## triclinic ScTaNb$_{4}$ in P$\bar{1}$
r2SCAN results
electrons per atom (filled shells, Sc 3d): 1.8
band centre from the Fermi level (filled shells, Sc 3d): -1.33 eV
electrons per atom (filled shells, Ta 5d): 3.9
band centre from the Fermi level (filled shells, Ta 5d): -1.73 eV
electrons per atom (filled shells, Nb 4d): 4.3
band centre from the Fermi level (filled shells, Nb 4d): -1.65 eV

## Zr10RhSb5 in I422
r2SCAN results
states at the Fermi level: 0.65 per eV per atom